With LDA, we obtain for Th2S3-type Ti2O3(001) surface (16.4 Å film) a computed band gap of 0.00 eV. When bulk Ti2O3 (corundum, R-3c) is measured, the band gap is 0.2 eV (approximate, semiconducting phase below 390 K).
With r2SCAN, we obtain for In substituting for C in CSi7 (space group Pmm2) (1 in 4) a substitution energy of 0.25 eV.